Computed values

Q: What does GGA-PBEsol give for monoclinic Mn₂Co₈Al₅In in P2/m?
A: The total magnetic moment per atom is 0.5 Bohr magnetons per atom.

Task: estimate the GGA-PBEsol result for a neutral vanadium self-interstitial in tetragonal VPd₃Au₁₂ in P4/mmm (supercell size: 32 atoms, reference: pure elements) (remark: doubtful: the pseudopotential, basis or grid may have caused an error).
Answer: formation energy E_f 2.7 eV

Task: estimate the HISS result for a neutral Rh monovacancy (V(Rh)) in tetragonal CaRh₄P₃ in P4/mmm (32-site supercell).
Answer: density of states within about 0.4 eV of the Fermi energy 0.263 states/eV per atom

Task: estimate the DFT-LDA result for a (100) slab of tetragonal Zn₂GaPN₄ in I-4 (film thickness 11.1 Å).
Answer: calculated band-gap energy 0.8 eV